{"compound": "dissociation of adsorbed cyclo[CH(CH₃)CH₂CH₂CH₂CH₂] into cyclo[C(CH₃)CH₂CH₂CH₂CH₂]* and H* on Ir(111)", "method": "rev-vdW-DF2", "remark": "not checked against measurements", "energy of reaction with all species adsorbed separately [eV]": 0.02}
{"compound": "Ru5 cluster on Co(0001)", "system": "lowest heaped or upright form", "method": "RPBE", "d_min(Ru-Ru) in the cluster [angstrom]": 2.40, "shortest distance to a surface Co atom [angstrom]": 2.43, "net Bader charge of the cluster [e]": -0.13, "net Hirshfeld spin moment of the cluster [μ_B]": 0.2, "adhesion energy relative to the free cluster frozen in its supported geometry (positive = bound) [eV]": 8.77}
{"compound": "pristine W(110)", "system": "tetrakis(ethylmethylamido)hafnium adsorbed on a full inhibitor layer of 3-hexyne (bound by hexyne → C6H9* + ½ H2; 3.4 per nm²), less one molecule per cell,, 1.48 nm² cell", "method": "r2SCAN+rVV10", "minimum interatomic distance between H of the adsorbed molecule and W of the substrate surface [angstrom]": 2.97, "height of the precursor's Hf relative to the undisturbed layer's topmost non-H atom [angstrom]": 3.0, "Bader net charge of the adsorbate [e]": -0.02}
{"compound": "BaNb₄O₆", "space_group": "P4/mmm, No. 123", "system": "r2SCAN structure", "method": "PBEsol", "G/A (ballistic) across (001) [×10¹⁵ S/m²]": 0.280, "G/A (ballistic) across (100) [×10¹⁵ S/m²]": 0.377, "G/A (ballistic) across (110) [×10¹⁵ S/m²]": 0.328, "G/A (ballistic) across (101) [×10¹⁵ S/m²]": 0.377, "G/A (ballistic) across (111) [×10¹⁵ S/m²]": 0.348}
{"compound": "t-phase Hf₀.₅Zr₀.₅O₂ (space group P42/nmc) with 6.25 cation% Sn", "system": "clamped to the polar phase's (001) plane at -2% biaxial strain, in its own lowest orientation, one quasi-random Hf15Zr15Sn2O64 cell", "method": "PBEsol", "remark": "not checked against measurements; the tetragonal cell is distorted, and is tetragonal only on average", "average high-frequency dielectric constant ε_∞": 5.28}
{"compound": "amorphous SiO₂ with 4.1 OH/nm²", "system": "reaction O-H* + AlMe3 → O-AlMe2* + CH4 (AlMe3 = trimethylaluminium) at a full inhibitor layer of acetic acid (bound by AcOH + OH* → C2H3O2* + H2O; 3.4 per nm²), less one molecule per cell,, 1.45 nm² cell, gas at 10 Pa", "method": "transition-state theory on ωB97M-V//r2SCAN+rVV10", "remark": "not checked against measurements; one patch of a glass that a learned potential made; the slab has a lower form; with estimated vibrations", "log10 of net reaction events per site per second at 150 °C, disregarding competing reactions": 2.6, "log10 of net reaction events per site per second at 250 °C, disregarding competing reactions": 1.9, "log10 of net reaction events per site per second at 350 °C, disregarding competing reactions": 1.4}
{"compound": "amorphous In-Ga-Zn oxide (In:Ga:Zn = 1:2:1)", "system": "Ga atom (bonded to 4 O; 3.11 Å from the defect) at interstitial H (charge -1; as H on metal; nearest metals Zn at 1.7 Å, In at 2.0 Å, In at 2.6 Å, Zn at 3.0 Å and Ga at 3.1 Å)", "method": "r2SCAN", "remark": "such values missed their lab check; a learned potential made the glass; usually not the lowest form at this charge", "quadrupole interaction constant C_Q of the ⁷¹Ga nucleus [MHz]": 11.9, "EFG asymmetry parameter η": 0.75}
{"compound": "reaction MoH2Cp2* → MoHCp2* + H* on Mo(110) precovered with 11.4 NH per nm²", "system": "1.75 nm² cell", "method": "harmonic transition-state theory on RPBE//rev-vdW-DF2", "remark": "may be too fast, as any rise to the separated fragments isn't counted", "log10 of the probability of reaction per impinging gas molecule at 300 °C, provided the layer does not block it": -31.7}
{"compound": "interstitial O in amorphous InGaZnO₄ (cooling rate of 3 × 10¹² K/s)", "system": "at a site where it rests at charge 0 as a peroxide ion, with O bonded to Zn at 2.08 Å, Ga at 2.20 Å, Zn at 2.21 Å, and O bonded to Ga at 1.93 Å, In at 2.20 Å, Fermi level at the conduction band minimum, against ½O2", "method": "DD-PBE0", "remark": "a learned potential made the glass; not checked against measurements, and a related check on crystals missed; one site in one model", "formation energy in charge state 0 [eV]": 0.73, "formation energy in charge state -2 [eV]": -1.47}
{"compound": "gas-phase dissociative ionization e⁻ + ZrCl3(dmp) → ZrCl2(dmp) + Cl⁺ + 2 e⁻", "system": "dmp: 3-dimethylaminopropyl", "method": "PBE0-D3(BJ)//ωB97X-D3(BJ)", "remark": "not checked against measurements", "thermochemical onset at 0 K [eV]": 17.82}
{"compound": "4H-SiC", "system": "Sn_{C}, 4H polytype, hexagonal (h) C site, neutral, 1e20 defects/cm³, averaged over directions", "method": "r2SCAN + T-matrix and Boltzmann transport", "remark": "this method missed its lab check", "phonon heat conductivity at a temperature of 200 K [W m⁻¹ K⁻¹]": 214, "phonon heat conductivity at a temperature of 400 K [W m⁻¹ K⁻¹]": 113, "phonon heat conductivity at a temperature of 600 K [W m⁻¹ K⁻¹]": 80.9}
{"compound": "fluorinated (1̄11) surface of monoclinic HfO₂ with 18.3 F atoms per nm²", "system": "surface Hf atom (bonded to 3 O and 4 F, and to S of the adsorbate; 2.1 Å below the adsorbate-free surface's top heavy atom) beside intact adsorbed EtSH, coverage 0.76 per nm²", "method": "PBEsol ΔSCF on r2SCAN+rVV10 geometries", "remark": "its lab check passed, but had no case like this; the surface is metastable, as it has a lower form; its calibration, in a metal, may not carry over; a bond of the surface opens; less sure for a transition metal in a compound", "Hf 4f7/2 XPS binding energy referred to the vacuum level of the surface before adsorption and calibrated to a single measured peak [eV]": 24.11}
{"compound": "Hf₀.₅Zr₀.₅O₂ with the monoclinic P21/c structure, La acceptors on 6.25% of the cation sublattice, O-site vacancies (1.56%) providing charge compensation", "system": "clamped to the polar phase's (111) plane at +1% biaxial strain, in its own lowest orientation, one quasi-random Hf15Zr15La2O63 cell", "method": "r2SCAN", "remark": "not checked against measurements", "ε_r^S (static, mean)": 20.8, "zero-frequency out-of-plane permittivity, strain-clamped, with long axis roughly 55° and twofold axis roughly 55° from the film normal and the normal in the obtuse monoclinic angle": 22.0, "average high-frequency dielectric constant ε_∞": 4.84, "smallest principal static relative permittivity, strain-clamped": 18.1, "intermediate principal static κ at fixed strain": 21.6, "highest principal component of the static clamped-strain permittivity": 22.7}
{"compound": "polar orthorhombic (Pca21) Hf0.5Zr0.5O2 with Bi on 18.8% of the cation sites and compensating vacancies on 4.69% of the O sites", "system": "stress-free, one quasi-random Hf13Zr13Bi6O61 cell, uniform polarization reversal with the polar and spacer layers swapping roles", "method": "r2SCAN+rVV10", "remark": "includes an atom's hop to another site", "cell volume per cation at the saddle point [Å3]": 35.60, "calculated band gap (at the transition state) [eV]": 2.93}
{"compound": "gaseous HfMeF2", "system": "name: difluoro(methyl)hafnium", "method": "binary-encounter-Bethe (BEB) theory on Hartree-Fock orbitals with an ωB97M-V threshold", "remark": "not checked against measurements; Hartree-Fock's electronic state may differ from DFT's", "Maxwellian EII rate coefficient at kT_e = 2 eV [m³/s]": 3.9e-16, "Maxwellian EII rate coefficient at kT_e = 3 eV [m³/s]": 2.3e-15, "Maxwellian EII rate coefficient at kT_e = 5 eV [m³/s]": 1.2e-14, "Maxwellian EII rate coefficient at kT_e = 10 eV [m³/s]": 5.8e-14}
{"compound": "reaction Ti(C2H5)CpCl2* + H* → TiCpCl2* + C2H6* on Al-terminated Al3Ti(110)", "method": "r2SCAN+rVV10//rev-vdW-DF2", "remark": "the same calculation in rev-vdW-DF2 missed its lab check; a bond is so stretched that an adsorbate may be little more than its pieces; the barrier may be far too high, as the path may not begin at the reactant's lowest pose; the path may not begin at the reactant's pose", "energy barrier measured from the isolated adsorbed reactants [eV]": 0.95}
{"compound": "amorphous oxide of Ga and Zn in the atomic ratio 1:1", "system": "Ga atom (neighbours O at 1.77, 1.84 and 1.88 Å; H at 1.65 Å; nearest metal Zn at 2.66 Å; 1.65 Å from the defect) at an O vacancy holding two H (charge 0; as two H on metals; the missing O was bonded to 2 Ga and 2 Zn; nearest metals Ga at 1.9 Å, Zn at 2.3 Å, Zn at 2.7 Å, Zn at 3.0 Å and Ga at 3.0 Å)", "method": "LAK ΔSCF on r2SCAN geometries", "remark": "not checked against measurements; a learned potential made the glass", "Ga 2p XPS binding energy shift vs. the mean over Ga atoms in the defect-free film [eV]": -0.50}
{"compound": "gas-phase dissociative ionization e⁻ + AlMe(OH)2 → Al(OH)2⁺ + CH3 + 2 e⁻", "method": "B2GP-PLYP-D3(BJ)//ωB97X-D3(BJ)", "remark": "not checked against measurements; a structure keeps a stray imaginary mode", "thermochemical onset at 0 K [eV]": 10.75}
{"compound": "free pair of neutral lanthanum and tantalum atoms", "system": "lowest electronic state found, classical scattering by the repulsive part of the potential, by centre-of-mass energy", "method": "scalar-relativistic MP2", "remark": "not checked against measurements; far from CCSD(T), as second order isn't enough", "σ_m at 100 eV [Å²]": 5.57, "σ_m at 300 eV [Å²]": 3.69, "σ_m at 1000 eV [Å²]": 2.15}
{"compound": "Cu adatom on a free-standing 1T-TiS₂ monolayer with a nearest-neighbour S divacancy across the layer, one vacancy in the top and one in the bottom face", "system": "where it lands", "method": "r2SCAN+rVV10", "remark": "this method missed its lab check", "distance from the sheet's mid-plane [angstrom]": 1.16}
{"compound": "short-circuited MIM structure (insulator: wurtzite GaN(0001), electrodes: CoAl(110))", "system": "8 cation planes thick, CsCl-type CoAl strained to fit the film, abrupt single-domain model, planes counted from the interface that the polarization points away from", "method": "r2SCAN+rVV10", "remark": "not checked against measurements", "layer-projected DOS at the Fermi energy, cation layer 7 [per eV per cation]": 0.013, "layer-projected DOS at the Fermi energy, cation layer 8 [per eV per cation]": 0.057}
{"compound": "clean NiAl(110) slab", "system": "surface Ni atom (bonded to 6 Al and 4 Ni, and to C of the adsorbate; level with the adsorbate-free surface's top heavy atom) beside reacted CO2 (split into O (on Al and Ni) and CO (on Ni)), coverage 1.08 per nm²", "method": "PBEsol ΔSCF on r2SCAN+rVV10 geometries", "remark": "its lab check passed, but had no case like this; other products may be lower", "Ni 2p3/2 binding energy (referenced to the Fermi level, calibrated to one measured line) [eV]": 853.64, "ΔBE(Ni 2p3/2) vs. the substrate peak [eV]": 0.77}
{"compound": "MgO", "space_group": "Fm3̄m, No. 225", "system": "Cl_{O}, charge +1, no free-carrier scattering, 1e20 defects/cm³, 300 K, relaxation-time approximation", "method": "PBEsol (partly with r2SCAN force constants) + T-matrix and Boltzmann transport", "remark": "the same calculation in r2SCAN missed its lab check on dopants that give free carriers; the defect's scattering is probably a little low", "phonon frequency at 50% cumulative lattice thermal conductivity [THz]": 5.5, "cutoff phonon mean free path for 50% accumulation of κ_lat [nm]": 37}
{"compound": "Al₀.₆₇Sc₀.₃₃N (wurtzite), In content 12.5% of cation sites", "system": "stress-free, one quasi-random Al26Sc16In6N48 cell", "method": "HSE06", "remark": "the same calculation in r2SCAN+rVV10 missed its lab check", "squared thickness-mode coupling factor k_t² [%]": 18.1}
{"compound": "Mg/Si co-doped rocksalt GaN with 16.7% Mg and 16.7% Si on the cation sites", "system": "stress-free, one quasi-random Ga32Mg8Si8N48 cell", "method": "r2SCAN+rVV10", "effective coordination of N atoms": 5.5, "mean bond distance of N to its bonded neighbours [angstrom]": 2.059}
{"compound": "aqueous [TiF(OH)4(H2O)]⁻", "system": "octahedral, singlet", "method": "ωB97M-V/SMD//B3LYP-D4 with 12 explicit outer waters", "Σq_IAO(outer H2O) [e]": -0.31}
{"compound": "amorphous 2:2:1 indium-gallium-zinc oxide", "system": "nearest metal to an H on metal at interstitial H (charge -1)", "method": "r2SCAN ΔSCF", "remark": "not checked against measurements; a learned potential made the glass; without the cell's charged background, about 0.2 eV higher per unit of positive charge; some sites aren't minima in HSE06; some sites include a lasting rearrangement of the glass; most sites probably have a lower form", "average In 3d chemical shift at 15 indium sites from the mean indium binding energy in the defect-free film [eV]": -0.17, "min. ΔBE(In 3d) (15 In sites, vs. mean In BE of the defect-free film) [eV]": -0.62, "In 3d binding energy minus its mean over In atoms in the defect-free film, highest of 15 sites where the atom in question is In [eV]": 0.42, "In 3d XPS binding energy shift from the indium average of the defect-free film, mean of the 5 sites coordinated to 4 O and 1 H [eV]": -0.25, "In 3d XPS binding energy shift from the indium average of the defect-free film, mean of the 8 sites coordinated to 5 O and 1 H [eV]": -0.15}
{"compound": "reaction Rh(Me-amd)* → Rh(CH3NC(CH3)NCH2)* + H* on Al/Rh-terminated RhAl(110)", "system": "Me-amd: N,N'-dimethylacetamidinate", "method": "RPBE//rev-vdW-DF2", "remark": "this method puts whole depositions too far uphill", "energy of reaction with all species adsorbed separately [eV]": -0.15}
{"compound": "gaseous ethyldimethylamine (NEtMe2)", "system": "C atom (bonded to 3 H and N; one of 2 alike), isolated molecule", "method": "RPBE ΔSCF on r2SCAN+rVV10 geometries", "C 1s core ionization energy (vacuum-level reference, calibrated using one measured peak) [eV]": 291.10, "XPS chemical shift of C 1s vs. C bonded to 4 H in CH₄(g) [eV]": 0.26}
{"compound": "a shorted capacitor of wurtzite Al0.67Sc0.33N (0001) between Ti-ended TiN(111) electrodes", "system": "12 cation planes thick, ordered alloy with zigzag chains of the rarer cation, rock-salt TiN strained to fit the film, abrupt single-domain model", "method": "TASK on r2SCAN+rVV10 geometries", "remark": "the same calculation in r2SCAN+rVV10 missed its lab check; the electrode is strained by up to 5.6%; includes any change in the interface's bonding", "n-type Schottky barrier for P away from the electrode relative to P toward it [eV]": -1.17}
{"compound": "reaction of F⁻ with the SiGe oxide cluster model Ge(OH)₃-OSiH₃ that breaks the Ge–O bond in aqueous solution", "system": "3 further explicit waters, etchant at 1 mol/L, associative path", "method": "DLPNO-CCSD(T)/CBS//B3LYP-D4 plus ωB97M-V/SMD solvation", "remark": "this method missed its lab check; the change with temperature is unreliable", "log₁₀(k_TST/s⁻¹) per bond (80 °C, [etchant] = 1 M)": 2.1}
{"compound": "Au single atom on defective free-standing 1H-WS₂ monolayer with a seven-atom vacancy (1 W + its 6 S neighbours)", "system": "where it lands, in a periodic sheet of 74 atoms", "method": "r2SCAN+rVV10", "absolute HOMO level on the vacuum scale, atom side [eV]": -5.72, "absolute LUMO level on the vacuum scale, atom side [eV]": -5.52}